At the r2SCAN level, interstitial Al in amorphous Ta$_3$N$_5$ (+3 charge state, average over supercells) (remark: not checked against measurements; a learned potential made the glass; a lower path may be missing) shows a migration barrier over 10 Å from the lowest-energy site of 3.31 eV.
According to scalar-relativistic MP2, the Li–Pt pair (neutral atoms, isolated) (lowest-lying state found, measured from the free-atom dissociation limit) (remark: not checked against measurements; lacks spin-orbit coupling, which matters here) has a two-body interaction energy at 1.3 Å separation of 4.910 eV, a two-body interaction energy at 1.4 Å separation of 2.310 eV, a two-body interaction energy at 1.5 Å separation of 0.732 eV, a two-body interaction energy at 1.6 Å separation of -0.371 eV and a two-body interaction energy at 1.8 Å separation of -2.156 eV.
According to LDA on rescaled PBEsol geometries, the step running along the [$\bar{1}$11] direction on the (211) facet of Mo in Im$\bar{3}$m (obtained from the unreconstructed stepped (734) surface with single-layer steps and 15.5 Å terraces) (remark: the same calculation in r2SCAN+rVV10 missed its lab check) has a step energy per repeat unit along the edge of 190 meV and a step energy per unit length of 70.5 meV/Å.
According to HSE06 on r2SCAN+rVV10 geometries, Ce-doped antipolar orthorhombic Pbca Hf$_{0.5}$Zr$_{0.5}$O$_2$ with 6.25% of the cation sites occupied by Ce (in-plane lattice fixed to the polar phase's (111) plane at +1% biaxial strain, most stable orientation of this phase, one Hf$_{15}$Zr$_{15}$Ce$_2$O$_{64}$ special quasirandom structure) (remark: not checked against measurements) has a relative energy (polar Pca2_1 film = 0) of -3.4 meV per formula unit.